First-principles data

compound	symmetry	theory	shear modulus [GPa]	Young's modulus [GPa]	Poisson ratio	density [g/cm³]	hydrostatic bulk modulus [GPa]	universal anisotropy index
MgNi3Sn2	P6/mmm	r²SCAN	44.3	117	0.32	7.25	108	0.74